Computed values

perovskite SrTiO3 with 1 Zn substituting for Ti and 1 O vacancy per 4 formula units (lowest arrangement found, stress-free, space group Cm, pseudocubic axes a ≤ b ≤ c, single domain at 0 K and fixed strain) was studied in LDA (remark: the same calculation in r2SCAN+rVV10 missed its lab check; the cell is polar, so this may be a frozen ferroelectric's response; omits the quantum motion that keeps real SrTiO3 non-polar), where its dielectric constant along b between fields of ±1 MV/cm equals 78.1, its induced dipole moment per unit volume along b in a 1 MV/cm field equals 6.82 μC/cm2 and its W_st (1 MV/cm, E ∥ b) equals 3.29 J/cm³.
Within r²SCAN+rVV10 with PBEsol's Born charges and ε∞, perovskite (SrTiO3)_4 containing 1 Sr-site La and 1 Ti-site Al (lowest arrangement found, (111) film at -2% biaxial strain, space group P1, pseudocubic axes a ≤ b ≤ c, single domain at 0 K and fixed strain) (remark: this method missed its lab check; for one orientation of the dopants; the cell is polar, so this may be a frozen ferroelectric's response; omits the quantum motion that keeps real SrTiO3 non-polar) is found to have a cross-plane relative permittivity ε_r from the D–E chord between ±1 MV/cm of 70.1, an induced OOP polarization at 1 MV/cm (dielectrically stiffer sense) of 5.96 μC/cm2 and a capacitive energy density at 1 MV/cm (E ⊥ film plane, stiffer bias direction) of 2.91 J/cm³.
Within r²SCAN+rVV10 with PBEsol's Born charges and ε∞, rutile TiO2 with 2 Sr for Ti and 2 O vacancies in 8 formula units (lowest arrangement found, stress-free, space group P1, the ideal rutile cell's axes a ≤ b, single domain at 0 K and fixed strain) (remark: this method missed its lab check; the rutile cell is probably only metastable; the rutile cell is partly reconstructed; functionals give different forms of the rutile cell; undoped rutile TiO2 comes out much too soft) is found to have a differential permittivity along c averaged over fields from −1 to +1 MV/cm of 24.6, a field-induced polarization at 1 MV/cm along c (stiffer field polarity) of 2.08 μC/cm2, an energy-storage density W at E = 1 MV/cm (E ∥ c, stiffer polarity) of 1.04 J/cm³, an induced polarization at 1 MV/cm in the softer direction along the c axis of 2.09 μC/cm2 and a c-axis energy storage density (ESD) at 1 MV/cm for the softer polarity of 1.05 J/cm³.
Within PBEsol, perovskite SrTiO3 with 2 Nb substituting for Ti and 1 Sr vacancy per 4 formula units (lowest arrangement found, stress-free, space group C2, pseudocubic axes a ≤ b ≤ c, single domain at 0 K and fixed strain) (remark: the same calculation in r2SCAN+rVV10 missed its lab check; the cell is polar, so this may be a frozen ferroelectric's response; omits the quantum motion that keeps real SrTiO3 non-polar) is found to have an effective dielectric constant along the a axis over a ±1 MV/cm field range of 211, a dielectric polarisation induced along a by a 1 MV cm⁻¹ field of 18.57 μC/cm2 and an energy storage density at 1 MV/cm along the a axis of 6.05 J/cm³.